Calculated properties

formula  symmetry  method  wavenumber of the lowest-lying optical phonon at the Brillouin zone centre (negative if imaginary) [cm^-1]
monoclinic AlGaNSb  Cm  PET-MAD-S 1.6 (machine-learned potential)  45.26